With ωB97M-V//ωB97X-D3(BJ), we obtain for gaseous TeCl(OMe) (name: chloro(methoxo)tellurium) a proportion of Te 5p character in the extra electron's orbital in the optimised anion structure of 86 %, a proportion of Cl 3p character in the extra electron's orbital in the optimised anion structure of 10 % and an rms radius of the added electron's orbital at the anion equilibrium geometry of 1.8 angstrom.
With ωB97M-V//ωB97X-D3(BJ), we obtain for gaseous Te(NH2) (name: amidotellurium) a proportion of Te 5p character in the extra electron's orbital in the optimised anion structure of 90 %, a proportion of N 2p character in the extra electron's orbital in the optimised anion structure of 8 % and an rms radius of the added electron's orbital at the anion equilibrium geometry of 1.8 angstrom.
Calculations on gaseous TeH(SMe) (name: hydrido(methanethiolato)tellurium) with ωB97M-V//ωB97X-D3(BJ) yield a proportion of Te 5p character in the extra electron's orbital in the optimised anion structure of 53 %, a proportion of S 3p character in the extra electron's orbital in the optimised anion structure of 40 % and an rms radius of the added electron's orbital at the anion equilibrium geometry of 2.4 angstrom.
Calculations on gaseous TeMeCl (name: chloro(methyl)tellurium) with ωB97M-V//ωB97X-D3(BJ) yield a proportion of Te 5p character in the extra electron's orbital in the optimised anion structure of 69 %, a proportion of Cl 3p character in the extra electron's orbital in the optimised anion structure of 26 % and an rms radius of the added electron's orbital at the anion equilibrium geometry of 2.1 angstrom.
Calculations on gaseous Te(vinyl) (name: vinyltellurium) with ωB97M-V//ωB97X-D3(BJ) yield a proportion of Te 5p character in the extra electron's orbital in the optimised anion structure of 88 %, a proportion of C 2p character in the extra electron's orbital in the optimised anion structure of 11 % and an rms radius of the added electron's orbital at the anion equilibrium geometry of 1.9 angstrom.
With ωB97M-V//ωB97X-D3(BJ), we obtain for gaseous TeMeBr (name: bromo(methyl)tellurium) a proportion of Te 5p character in the extra electron's orbital in the optimised anion structure of 65 %, a proportion of Br 4p character in the extra electron's orbital in the optimised anion structure of 30 % and an rms radius of the added electron's orbital at the anion equilibrium geometry of 2.2 angstrom.
Calculations on gaseous Te(OH) (name: hydroxotellurium) with ωB97M-V//ωB97X-D3(BJ) yield a proportion of Te 5p character in the extra electron's orbital in the optimised anion structure of 90 %, a proportion of O 2p character in the extra electron's orbital in the optimised anion structure of 9 % and an rms radius of the added electron's orbital at the anion equilibrium geometry of 1.8 angstrom.
With ωB97M-V//ωB97X-D3(BJ), we obtain for gaseous Te(vinyl)Cl (name: chloro(vinyl)tellurium) a proportion of Te 5p character in the extra electron's orbital in the optimised anion structure of 68 %, a proportion of Cl 3p character in the extra electron's orbital in the optimised anion structure of 27 % and an rms radius of the added electron's orbital at the anion equilibrium geometry of 2.1 angstrom.
With ωB97M-V//ωB97X-D3(BJ), we obtain for gaseous TeO2 (name: tellurium dioxide) a proportion of Te 5p character in the extra electron's orbital in the optimised anion structure of 55 %, a proportion of O 2p character in the extra electron's orbital in the optimised anion structure of 41 %, a portion of the geometry-optimised anion's extra-electron orbital falling outside the shells occupied in the free atoms of 4 % and an rms radius of the added electron's orbital at the anion equilibrium geometry of 1.8 angstrom.
Calculations on gaseous TeF (name: tellurium monofluoride) with ωB97M-V//ωB97X-D3(BJ) yield a proportion of Te 5p character in the extra electron's orbital in the optimised anion structure of 94 %, a proportion of F 2p character in the extra electron's orbital in the optimised anion structure of 5 % and an rms radius of the added electron's orbital at the anion equilibrium geometry of 1.7 angstrom.
Calculations on gaseous TeMe(CF3) (name: methyl(trifluoromethyl)tellurium) with ωB97M-V//ωB97X-D3(BJ) yield a proportion of Te 5p character in the extra electron's orbital in the optimised anion structure of 58 %, a proportion of C 2s character in the extra electron's orbital in the optimised anion structure of 16 %, a proportion of C 2p character in the extra electron's orbital in the optimised anion structure of 12 %, a proportion of F 2p character in the extra electron's orbital in the optimised anion structure of 6 %, a portion of the geometry-optimised anion's extra-electron orbital falling outside the shells occupied in the free atoms of 8 % and an rms radius of the added electron's orbital at the anion equilibrium geometry of 2.1 angstrom.
With ωB97M-V//ωB97X-D3(BJ), we obtain for gaseous Te(tBu) (name: (tert-butyl)tellurium) a proportion of Te 5p character in the extra electron's orbital in the optimised anion structure of 96 % and an rms radius of the added electron's orbital at the anion equilibrium geometry of 1.8 angstrom.